compound & space group & case & method & remark & formation energy with Fermi level in mid gap [eV] \\
\hline
monoclinic Mg$_{3}$ZnO$_{4}$ & Cm & Cl on the O site, Wyckoff position 2a at (0.3, 0, 0.3), chemical potentials most favourable to the defect & r²SCAN with HSE06 band edges & - & 0.22 \\
triclinic C$_{19}$H$_{13}$BrO$_{3}$S & P$\bar{1}$ & H vacancy, 2i site, fractional coordinates 0.44, 0.95, 0.29, in equilibrium with the competing phases the host would decompose into & r²SCAN+rVV10 with HSE06 band edges & further charges may be stable & 1.14 \\
orthorhombic Sc$_{2}$TeS$_{2}$ & Immm & S vacancy, at the chemical potential limit most favorable to the defect & r²SCAN+rVV10 with HSE06 band edges & further charges may be stable & 1.98 \\
β-NaFeO2-type MgSiN$_{2}$ & - & native Si interstitial, at the chemical potential limit most favorable to the defect & r²SCAN with HSE06 band edges & - & 7.31 \\